Calculated properties

## pristine TiN(100), reaction Ru(chd)(CO)3 → Ru(chd)(CO)2* + CO* (Ru(chd)(CO)3 = tricarbonyl(1,3-cyclohexadiene)ruthenium) at a full inhibitor layer of aniline (bound by aniline → C6H6N* + ½ H2; 4.5 per nm²), less one molecule per cell,, A = 1.78 nm² per cell
optB88-vdW//r2SCAN+rVV10 results
remark: not checked against measurements
reaction energy (from the separated reactants to the adsorbed products): 0.00 eV

## Si0.5Ge0.5(100) with OH on each dimer's Si and H on its Ge, on alternate sides of the row, reaction Ge-H* + Ru(EtCp)2 → Ge-Ru(EtCp)* + EtCpH (Ru(EtCp)2 = bis(ethylcyclopentadienyl)ruthenium) at a full inhibitor layer of (dimethylamino)trimethylsilane (bound by SiMe3(NMe2) + H* → SiC3H9* + C2H7N; 3.3 per nm²), less one molecule per cell,, A = 1.22 nm² per cell
optB88-vdW//r2SCAN+rVV10 results
remark: not checked against measurements; one random arrangement of the alloy
reaction energy (from the separated reactants to the adsorbed products): 0.82 eV

## bare W(110) surface, bis(ethylcyclopentadienyl)ruthenium adsorbed on a full inhibitor layer of aniline (bound by aniline → C6H6N* + ½ H2; 2.7 per nm²), A = 1.48 nm² per cell
transition-state theory on rev-vdW-DF2//r2SCAN+rVV10 results
remark: not checked against measurements; with estimated vibrations
Arrhenius activation energy of molecular desorption (250 °C): 0.76 eV
log10 of the rate constant of molecular desorption in s⁻¹ (150 °C): 9.1
log10 of the rate constant of molecular desorption in s⁻¹ (250 °C): 10.9
log10 of the rate constant of molecular desorption in s⁻¹ (350 °C): 12.1

## a-HfO2 slab with 6.7 surface OH per nm², GaCl3 adsorbed on a full inhibitor layer of aniline (bound by aniline + OH* → C6H6N* + H2O; 4.2 per nm²), A = 1.19 nm² per cell
optB88-vdW//r2SCAN+rVV10 results
remark: not checked against measurements; one patch of a glass that a learned potential made
molecular adsorption energy (negative if bound): -1.08 eV

## bare Cu(111), reaction HfCp(OMe)3 → Hf(C5H5)(OMe)2* + OMe* (HfCp(OMe)3 = (cyclopentadienyl)trimethoxohafnium) at a full inhibitor layer of acetic acid (bound by AcOH → C2H3O2* + ½ H2; 6.7 per nm²), 1.48 nm² cell
r2SCAN+rVV10 results
remark: an unconfirmed saddle; the inhibitors move aside, over an unknown barrier
reacting Hf-O distance at the transition state: 3.09 Å
reacting O-Cu distance at the transition state: 1.95 Å

## amorphous Al2O3 with 7.2 OH per nm² after the reaction O-H* + Ru(C6H6)(chd) → O-Ru(C6H6)(chd·H)*, H2 adsorbed, A = 1.11 nm² per cell
transition-state theory on rev-vdW-DF2//r2SCAN+rVV10 results
remark: not checked against measurements; one patch of a glass that a learned potential made; the slab has a lower form
Arrhenius activation energy of molecular desorption (250 °C): 0.02 eV
log10 of the rate constant of molecular desorption in s⁻¹ (150 °C): 12.9
log10 of the rate constant of molecular desorption in s⁻¹ (250 °C): 12.9
log10 of the rate constant of molecular desorption in s⁻¹ (350 °C): 12.9
log10 of the rate constant of molecular desorption in s⁻¹ (450 °C): 12.9

## a-SiO2 slab with 4.1 surface OH per nm², reaction O-H* + Ir(MeCp)(chd) → O-Ir(chd)* + MeCpH (Ir(MeCp)(chd) = (1,3-cyclohexadiene)(methylcyclopentadienyl)iridium) at a full inhibitor layer of (dimethylamino)trimethylsilane (bound by SiMe3(NMe2) + H* → SiC3H9* + C2H7N; 2.8 per nm²), less one molecule per cell,, A = 1.45 nm² per cell
r2SCAN+rVV10 results
remark: one patch of a glass that a learned potential made; the slab has a lower form
Bader charge of the reacting O atom at the transition state: -1.43 e
Bader charge of the reacting H atom at the transition state: 0.41 e
Bader charge of the reacting Ir atom at the transition state: 0.65 e
Bader charge of the reacting C atom at the transition state: -0.20 e

## amorphous WO3 with 4.1 OH per nm² (a model of tungsten's native oxide), carrying the product of Ru(PhEt)(Et-chd) → Ru(PhEt)* + Et-chd, H2 adsorbed, cell footprint 1.46 nm², gas pressure set to 10 Pa
transition-state theory on r2SCAN+rVV10 results
remark: not checked against measurements; one patch of a glass that a learned potential made; the precursor's own reaction is doubtful
log10 of the equilibrium fractional coverage by the intact molecule, ignoring reactions (250 °C): -7.8

## bare Mo(110) surface, reaction Mo(PhEt)2 → Mo(PhEt)* + PhEt* (Mo(PhEt)2 = bis(ethylbenzene)molybdenum) at a full inhibitor layer of acetylacetone (enol) (bound by Hacac → C5H7O2* + ½ H2; 3.3 per nm²), less one molecule per cell,, cell footprint 1.54 nm², gas pressure set to 10 Pa
transition-state theory on optB88-vdW//r2SCAN+rVV10 results
remark: not checked against measurements; a by-product's leaving isn't counted; a spectator ligand has slipped on or left its metal; from a constrained structure, not a true saddle; other bonds change too; the top may be a constrained point on the way into the layer; with estimated vibrations
log10 of the net rate per site in s⁻¹, ignoring competing reactions (150 °C): -23.9
log10 of the net rate per site in s⁻¹, ignoring competing reactions (250 °C): -19.6
log10 of the net rate per site in s⁻¹, ignoring competing reactions (350 °C): -16.5

## bare Ru(0001) surface, reaction CoCp2 → C10H9Co* + H* (by C-H scission; CoCp2 = bis(cyclopentadienyl)cobalt) at a full inhibitor layer of (dimethylamino)trimethylsilane (bound by SiMe3(NMe2) → SiC5H14N* + ½ H2; 1.9 per nm²), less one molecule per cell,, cell footprint 1.57 nm², gas pressure set to 10 Pa
transition-state theory on r2SCAN+rVV10 results
remark: not checked against measurements; an unconfirmed saddle; with estimated vibrations
Arrhenius activation energy of the reaction from the adsorbed state (250 °C): 0.37 eV
log10 of the prefactor of the reaction from the adsorbed state in s⁻¹ (250 °C): 13.1
log10 of the rate constant of the reaction from the adsorbed state in s⁻¹ (250 °C): 9.5
log10 of the reverse rate constant in s⁻¹ (250 °C): 6.3
log10 of the reaction probability per collision (250 °C): 0.0

## bare Pt(111) surface, reaction [C2H3O2]* + Ru(tmm)(CO)3 → [C2H3O2]Ru(tmm)(CO)2* + CO (Ru(tmm)(CO)3 = tricarbonyl(trimethylenemethane)ruthenium) at a full inhibitor layer of acetic acid (bound by AcOH → C2H3O2* + ½ H2; 7.2 per nm²), A = 1.67 nm² per cell
r2SCAN+rVV10 results
remark: not checked against measurements
reaction energy (from the separated reactants to the adsorbed products): 1.14 eV
reaction energy (from the separated reactants to the separated products): 1.15 eV